Simulation summary

## α-quartz GeO2 (P3121), Y on Ge's site next to Y on Ge's site, in its lowest form at each charge
DD-r2SCAN results
remark: depends on the cell's size; not checked against measurements
lowest principal elastic dipole moment at charge 0 (positive sign: defect expands the lattice): -0.9 eV
second-largest principal component of the elastic dipole tensor for charge state 0 (positive if the defect expands the lattice): 5.4 eV
largest principal value of the elastic dipole tensor in charge state 0 (positive for lattice expansion): 10.8 eV

## amorphous In-Ga-Zn oxide (In:Ga:Zn = 2:3:1), O atom (neighbours Ga at 1.83 Å (which has 4 O), Ga at 1.92 Å (5 O), In at 2.40 Å (6 O)), defect-free, quenched sample 4, 1 eV broadening, energy scale calibrated to ZnO's measured peak
r2SCAN with a full core hole results
remark: not checked against measurements; a learned potential made the glass
O K-edge absorption cross section at the 1st of 4 peaks: 1.14 Mb
maximum cross-section σ_max of O K-edge absorption peak 2 of 4: 0.84 Mb
O K-edge XANES peak cross-section (peak 3 of 4): 0.67 Mb
O K-edge XAS peak cross-section (peak 4 of 4): 0.39 Mb

## Y2O3(111) (bixbyite, clean surface), O atom (bonded to Mo, and to Y of the surface) of intact adsorbed MoO2Cl2, surface coverage 0.52 nm⁻²
r2SCAN ΔSCF on r2SCAN+rVV10 geometries results
remark: not checked against measurements; partly dissociated, with a bond stretched by over 18%; at best metastable, as a reacted form is lower
O 1s CLS in the initial-state approximation, relative to O bonded to Mo in isolated MoO2Cl2 molecules: -1.06 eV

## tetragonal (P42/nmc) ZrO2:Sc,H with Sc at a cation-site fraction of 3.12% and H at an anion-site fraction of 1.56%, zero pressure, one Zr31ScO63H SQS
r2SCAN+rVV10 results
H effective coordination number: 2.8
mean bond distance of H to its bonded neighbours: 2.160 Å

## aqueous Al(OH)2(H2O)-AsH2 + HF reaction (Al–As cleavage, AlAs cluster model), 3 additional explicit H₂O, etchant at 1 mol L⁻¹, path starting with binding of the new group at the metal center
ωB97M-V/C-PCM//B3LYP-D4 results
remark: this method missed its lab check; includes the metal's uptake of water; the metal may hold too few waters
G(reactant complex) − G(separated reactants) at 25 °C: -20.1 kJ/mol
G(TS1) − ΣG(isolated reactants) at 25 °C (Al–F bond formation and 2 H transfers): 5.5 kJ/mol
Gibbs energy change at 25 °C from the separated reactants to the first intermediate (bond uncleaved, metal bearing a new group other than water): -55.9 kJ/mol
TS2 free energy vs. free reactants (2 H transfers, 25 °C): 1.4 kJ/mol
free energy of intermediate 2, with the bond unbroken and a new non-aqua ligand on the metal centre, relative to the isolated reactants at 25 °C: -57.7 kJ/mol
relative Gibbs energy of TS3 (Al-As scission, 25 °C, separated reactants = 0): -61.4 kJ/mol

## amorphous GaF3, ligand transfer F* + TiCl4 → Cl* + TiFCl3, which hands Cl to a top Ga atom (originally bonded to 5 F), 1.39 nm² cell
rev-vdW-DF2//r2SCAN+rVV10 results
remark: r2SCAN+rVV10 missed its lab check on barriers; a higher saddle may lie on the way; a ligand has nearly transferred in the adsorbed state; a lower path may exist; a more strongly bound state lies off this path; one site of one small amorphous model; the barrier may be largely the molecule's release from another site; the saddle may be that of another motion
effective activation energy Ea,eff (largest uphill climb from any state to a later one, desorption included): 0.46 eV

## slab of Si(110) whose top-layer atoms are each capped with one H, etch step (*Si)(*SiH)2Si(NH2) + H2O(g) → (*Si)(*SiH)Si(NH2)(OH) + *SiH2 (H2O breaking the Si-Si chain bond), in-plane cell area of 1.25 nm²
RPBE//r2SCAN+rVV10 results
remark: r2SCAN+rVV10 missed its lab check on barriers
activation barrier relative to the adsorbed reactants: 2.40 eV
energy of the transition state with respect to the infinitely separated reactants: 2.30 eV
reverse activation energy: 1.25 eV

## unsupported 5-cation-layer (111) slab cleaved from ferroelectric o-HfO2 (Pca21), [001] polar axis, nitrogen replacing surface oxygen, 1 × (2 N for 3 O) per face per 45 Å²
LDA on r2SCAN+rVV10 geometries results
remark: not checked against measurements
E_vac at the face with positive polarisation charge referenced to E_vac at the face with negative polarisation charge: -1.34 eV